compound	space group	system	theory	remark	result
tetragonal CrNb4N5	I4/mmm	(1 1 0) facet, 8.6 Å film	DFT (PBEsol)	not the ground state; doubtful	surface energy γ 1.33 J/m²
trigonal ZnMg2O3	P-3m1	V_Mg^{0}, 24-atom cell	DFT (PBE)	-	total magnetic moment per cell 2.001 μ_B; highest spin moment of any atom 0.244 μ_B
rhombohedral Al4AgNi2Ru	R-3m	Si_Al (next to 1 Ag, 6 Al, 4 Ni and 3 Ru), 25% Si	DFT (PBEsol)	-	DOS near EF (about ±0.4 eV) 0.355 states/eV per atom
YGaAlN3	P21	(100) surface, 10.2 Å film	DFT (PBE)	-	mean distance to the closest neighbouring atom 1.943 angstrom; slab thickness between the outermost nuclei 8.609 angstrom; shortest interatomic contact 1.817 angstrom